Calculated properties

| compound | space group | case | method | remark | result |
|---|---|---|---|---|---|
| an O dangling bond (backed by one Si) near the interface of SiO2 on Si(110) | - | 5.7 Å into the amorphous SiO2 from interface 1, total charge 0, reaction: O-H + H′2 → O-H′ + HH′ | HSE | one path at one site in one model; this method missed its lab check | energy barrier from the initial state to the transition state 2.80 eV; reverse activation energy 2.80 eV; E$_{FS}$ − E$_{IS}$ 0.00 eV |
| As vacancy–N complex in the interface region of Al$_{2}$O$_{3}$ on the As-terminated (001) surface of GaAs | - | 0.7 Å beneath the top (001) surface of GaAs, As-terminated, in contact with Al$_{2}$O$_{3}$, interface 1 | r²SCAN | one site in one model; one charge is only metastable; the same calculation in HSE06 missed its lab check | ε(+1/0) − E$_{VBM}$, GaAs -0.26 eV |
| a-GaZnO (Ga:Zn = 1:1) | - | Zn atom (bonded to 4 O; 2.92 Å from the defect) at an O vacancy holding two H (charge +2; as one H on metal and a hydroxyl; the missing O was bonded to 1 Ga and 2 Zn; nearest metals Ga at 1.7 Å, Zn at 2.1 Å, Zn at 2.1 Å, Zn at 2.9 Å and Zn at 3.8 Å) | HSE06 on r²SCAN geometries | such values missed their lab check; a learned potential made the glass | ⁶⁷Zn NMR quadrupolar coupling parameter C_Q 27.5 MHz |
| MgO | - | Ti$_{\mathrm{Mg}}$–N$_{\mathrm{O}}$ complex, charge 0, spin 1/2, about C4v symmetry, nucleus: Mg with 5 O at 2.09 to 2.14 Å and 1 N at 2.12 Å, 2.91 Å from the atom with the most spin, mean of 4 alike | PBEsol on HSE06 geometries | - | C$_{Q}$(²⁵Mg) -4.93 MHz; net unpaired spin inside the atomic Voronoi polyhedron 0.001 electrons |
| a-InGaO (In:Ga = 3:1) | - | 12 O atoms (those within 4 Å of the defect) at an O vacancy holding one H (charge +1; as H on metal; the missing O was bonded to 2 In and 2 Ga; nearest metals Ga at 1.9 Å, In at 2.3 Å, Ga at 2.4 Å, In at 2.5 Å and Ga at 3.4 Å) | r²SCAN | not checked against measurements; a learned potential made the glass; the structure isn't a minimum in HSE06; includes a lasting rearrangement of the glass; without the cell's charged background, about 0.2 eV higher per unit of positive charge | average O 1s XPS binding-energy shift (initial-state approximation, referenced to the same atoms without the defect) 0.24 eV |
| the reaction WCl6* → WCl5* + Cl* on Si-terminated tetragonal WSi2(112) precovered with 4.8 I per nm² | - | 1.24 nm² cell | r²SCAN+rVV10//rev-vdW-DF2 | the same calculation in rev-vdW-DF2 missed its lab check on clean surfaces' barriers; the saddle has no imaginary mode on a rigid slab; the layer rearranges into a higher form than its reference, and a lower one may exist | transition-state energy referenced to the vapour-phase reactant -0.39 eV |
| hydrogen transfer from SiH$_{2}$Br$_{2}$* to the Sc/Si-terminated ScSi(010) surface (c < a < b axis convention) to give SiHBr$_{2}$* and H* | - | - | r²SCAN+rVV10//rev-vdW-DF2 | not checked against measurements; an adsorbate has partly split | reaction energy for separately adsorbed reactants and products 0.66 eV |
| reaction Ru(acac)2(CO)2* → Ru(CH3C(O)CC(CH3)O)(acac)(CO)2* + H* on Al-terminated RuAl(100) precovered with 1.9 acac per nm² | - | 1.61 nm² cell, acac: acetylacetonate | r²SCAN+rVV10//rev-vdW-DF2 | the same calculation in rev-vdW-DF2 missed its lab check on clean surfaces' barriers; any barrier to entering the layer is left out | transition-state energy referenced to the vapour-phase reactant -3.25 eV |
| Si vacancy with added H near the interface of nitrided SiO2 on 4H-SiC(11-20) | - | 2.2 Å into the 4H-SiC from interface 1 | r²SCAN | one site in one model; the defect moves or rebonds away from this site; includes a wider rearrangement of the stack; not checked against measurements | energy cost of removing the bound H as a free atom with E$_{F}$ at mid-gap of 4H-SiC 3.93 eV |
| zinc-blende GaAs | F-43m | interstitial W, net spin 2 μB at charge +2 and 1 μB at charge +1 | HISS | from an extrapolated curve; such barriers missed their lab check, and real ones can be far lower | classical electron-capture energy barrier from the crossing of the configuration-coordinate curves, initial charge +2 1.02 eV; classical activation energy for hole capture at charge +1, from the CC diagram 0.35 eV |
| cubic C | Fd-3m | Re$_{\mathrm{C}}$ center, total magnetization (μB): 1 for q = 0, 0 for q = -1 | DD-r²SCAN | - | (-/0) acceptor level above the valence band 3.37 eV; (-/0) acceptor level below the conduction band 2.22 eV |
| the reaction CH3CH2I* → C2H5* + I* on Ir(111) precovered with 1.9 hfac per nm² | - | 1.61 nm² cell, hfac: hexafluoroacetylacetonate | optB88-vdW//rev-vdW-DF2 | the same calculation in rev-vdW-DF2 missed its lab check on clean surfaces' barriers; the clean surface's cell may differ in width; further bonds break past the saddle | ΔE$_{TS}$ relative to the clean surface (gas-phase reference for both) -0.07 eV |
| cubic Ga$_{7}$AlAs$_{8}$ | F-43m | Ru$_{\mathrm{i}}$ center, chemically ordered alloy | HSE | a lower state may be missing; this method missed its lab check on levels | zero-phonon energy for electron capture at a centre of charge +1 0.83 eV; Franck–Condon shift for electron capture at charge +1 0.15 eV; mean energy of the phonons coupled to electron capture by a center of charge +1 24 meV; lower bound to the Huang-Rhys S factor for electron capture at a centre in charge state +1 6.2; classical energy barrier to non-radiative electron capture by the defect in charge state +1 0.80 eV; peak photon energy emitted if electron capture by the +1 charge state is radiative 0.69 eV |
| wurtzite ZnO | P63mc | Li on Zn's site next to Li on Zn's site, in its lowest form at each charge | HSE | not checked against measurements | P$_{min}$ (q = -1, E$_{F}$ at VBM), lowest principal value of the elastic dipole tensor P$_{ij}$ (P > 0 for expansion) -3.1 eV; median eigenvalue of P$_{ij}$ for q = -1 and E$_{F}$ = E$_{v}$ (positive = lattice expansion) -2.9 eV; highest principal component of the elastic dipole tensor, P$_{max}$ (charge state -1, Fermi level at the valence band maximum, positive for expansion of the host) -2.2 eV |
| C-type Sc$_{2}$O$_{3}$ | - | H$_{\mathrm{i}}$–H$_{\mathrm{i}}$ complex, charge 0, C1 symmetry, local vibrational mode: the highest of 4, mainly a stretch of H-H | r²SCAN | the structure may be metastable in r2SCAN | isotope shift of the harmonic frequency on replacing both H atoms of the defect with D -1256.8 1/cm; harmonic H/D frequency ratio with both H atoms of the defect replaced by D 1.414 |
| HfO$_{2}$(-111) (monoclinic, clean surface) | - | surface Hf atom (bonded to 6 O, and to O of the adsorbate; 1.4 Å below the adsorbate-free surface's top heavy atom) beside adsorbed atomic O, at a coverage of 0.76/nm² | r²SCAN on r²SCAN+rVV10 geometries | - | ground-state q$_{Bader}$(Hf) 2.63 e; Bader charge on core-ionised Hf, counting the hole's positive charge 2.77 e |